Computed values

Crystal  Case  Functional  Remark  Removal energy (at the easiest site found, with any ligands taken from the surface) [eV]
silicon (111) surface, initially bare with a (2×2) adatom and rest-atom structure, with 15.6 × 10¹⁴ H atoms/cm² adsorbed  removal of one surface atom as SiH2(g), lateral cell area of 1.53 nm²  RPBE//r2SCAN+rVV10  not checked against measurements; a rebuilt layer, which a real surface needn't reach; an upper bound  2.25